Formula  Symmetry  Case  Theory  Remark  Result
Cu3Mg2Ge  P63/mmc  Li_Mg defect, on 1 of 12 sublattice sites  r2SCAN  -  density of states within about 0.4 eV of the Fermi energy 0.204 states/eV per atom
Rh2O3(II)-type Fe2O3  Pbcn  Se_O defect (site 1 of 2), on 1 of 24 sublattice sites  PBEsol  doubtful: the moment doesn't fit the electron count, so bands are partly filled on this k-mesh  density of states within about 0.4 eV of the Fermi energy 0.838 states/eV per atom; spin polarisation near the Fermi level -38.09 %; M_tot per cell 20.49 Bohr magnetons; maximum local spin moment 3.005 Bohr magnetons
La8Ge5Sb  I-4  -  LDA  -  density of states within about 0.4 eV of the Fermi energy 0.685 states/eV per atom
InPd5Sc6  C2/m  V_Pd⁰ defect (site 3 of 3), 24-atom host supercell  HSE03  -  density of states within about 0.4 eV of the Fermi energy 0.556 states/eV per atom
HfAuAg  P4/nmm  neutral Ag-on-Au antisite, 24-atom cell  LAK  -  density of states within about 0.4 eV of the Fermi energy 0.374 states/eV per atom
Al2Mo5Ti  R-3m  V_Mo⁰ defect (next to 4 Al, 9 Mo and 1 Ti), 32-atom host supercell  PBEsol  -  density of states within about 0.4 eV of the Fermi energy 0.832 states/eV per atom
Cr4ZnC2P  P-6m2  In substituting for Zn, 1 in 4  HSE12  -  density of states within about 0.4 eV of the Fermi energy 0.196 states/eV per atom; spin polarisation near the Fermi level -22.71 %; M_tot per cell 43.72 Bohr magnetons; maximum local spin moment 2.847 Bohr magnetons
Sn2Ta  P3112  Bi_Sn defect, on 1 of 18 sublattice sites  r²SCAN+SOC  -  density of states within about 0.4 eV of the Fermi energy 0.402 states/eV per atom
Cu3Co7  P-6m2  -  SCAN+rVV10  -  density of states within about 0.4 eV of the Fermi energy 0.669 states/eV per atom; spin polarisation near the Fermi level -58.84 %; maximum local spin moment 1.824 Bohr magnetons
WMoNb2O10  P-4m2  -  HSE06  -  density of states within about 0.4 eV of the Fermi energy 0.220 states/eV per atom
Sn4MoNb  I4/mcm  Pb_Sn defect, on 1 of 16 sublattice sites  r2SCAN  -  density of states within about 0.4 eV of the Fermi energy 0.570 states/eV per atom
AuCu3Al2  C2/c  Hg substituting for Au, 1 in 8  r2SCAN  -  density of states within about 0.4 eV of the Fermi energy 0.217 states/eV per atom
Zn3Cu2Ni  P-3m1  Pt_Cu defect (site 3 of 3), on 1 of 12 sublattice sites  HSE12s  -  density of states within about 0.4 eV of the Fermi energy 0.268 states/eV per atom
famatinite Cu3SbS4  -  Cr_Sb defect, on 1 of 4 sublattice sites  r²SCAN+rVV10  -  density of states within about 0.4 eV of the Fermi energy 0.396 states/eV per atom; spin polarisation near the Fermi level 10.43 %; M_tot per cell 1.702 Bohr magnetons; maximum local spin moment 2.253 Bohr magnetons
Y3WO7  C2221  S substituting for O (site 2 of 5), 1 in 28  r2SCAN  -  density of states within about 0.4 eV of the Fermi energy 0.035 states/eV per atom
Ba4Se2IBr  P2/m  H_i⁰ defect, 32-atom host supercell  PBEsol  -  density of states within about 0.4 eV of the Fermi energy 0.412 states/eV per atom
AlGa2Co3  P4/mmm  Co_Al⁰ defect, 24-atom host supercell  SCAN+rVV10  -  density of states within about 0.4 eV of the Fermi energy 0.480 states/eV per atom; spin polarisation near the Fermi level 10.28 %; M_tot per cell 9.605 Bohr magnetons; maximum local spin moment 2.149 Bohr magnetons
TaHg3  Pm-3m  Pb substituting for Hg, 16.7% Pb  BLYP  -  density of states within about 0.4 eV of the Fermi energy 0.554 states/eV per atom
AuIrTi4  P4/mmm  -  PBEsol  -  density of states within about 0.4 eV of the Fermi energy 0.616 states/eV per atom
Pt3Si  C2/m  Mn substituting for Si, 1 in 8  r2SCAN  -  density of states within about 0.4 eV of the Fermi energy 0.399 states/eV per atom; spin polarisation near the Fermi level 1.96 %; M_tot per cell 4.942 Bohr magnetons; maximum local spin moment 4.151 Bohr magnetons
Zr2ZnAl  I4/mmm  -  HSE06  -  density of states within about 0.4 eV of the Fermi energy 0.603 states/eV per atom
In3Zn8La3  C2/m  Cd_In defect (8-fold site), on 1 of 6 sublattice sites  HSE06  -  density of states within about 0.4 eV of the Fermi energy 0.415 states/eV per atom
Tl3Sr5  Fmmm  V_Sr⁰ defect (site 1 of 3), 32-atom host supercell  r2SCAN  -  density of states within about 0.4 eV of the Fermi energy 1.008 states/eV per atom
CrMo2NbN4  P3m1  F_N defect (next to 6 Mo), on 1 of 16 sublattice sites  HSE12  doubtful: the cells may differ in a second way, such as a distortion that only some of them made, so their differences needn't come from the stated change  density of states within about 0.4 eV of the Fermi energy 0.301 states/eV per atom
AuInBi  P3m1  neutral Au-on-Bi antisite (next to 4 Au, 3 Bi and 3 In), 36-atom cell  HSE06  -  density of states within about 0.4 eV of the Fermi energy 0.341 states/eV per atom
Pt2Hf2Sc  P4/mbm  Hf_Sc⁰ defect, 30-atom host supercell  HSE06  -  density of states within about 0.4 eV of the Fermi energy 0.667 states/eV per atom
SnCa3  P63/m  V_Ca⁰ defect, 24-atom host supercell  r2SCAN  -  density of states within about 0.4 eV of the Fermi energy 0.328 states/eV per atom
HfRh6Si4  P-6m2  Ru substituting for Rh (5-fold site), 1 in 18  LDA  -  density of states within about 0.4 eV of the Fermi energy 0.415 states/eV per atom
HfRh2Ga  P4/mmm  Au substituting for Rh, 1 in 16  r2SCAN  -  density of states within about 0.4 eV of the Fermi energy 0.503 states/eV per atom
Mn3Cr4CeO12  Im-3  -  r2SCAN  not the ground state  density of states within about 0.4 eV of the Fermi energy 0.255 states/eV per atom; spin polarisation near the Fermi level 76.57 %; maximum local spin moment 3.863 Bohr magnetons
Ba5Ga5Sn  P-6m2  Hf substituting for Ba (14-fold site), 1 in 15  HSE06  -  density of states within about 0.4 eV of the Fermi energy 0.279 states/eV per atom
Sn2AuPd9  P4/mmm  Au_Sn⁰ defect, 24-atom host supercell  rVV10  -  density of states within about 0.4 eV of the Fermi energy 0.867 states/eV per atom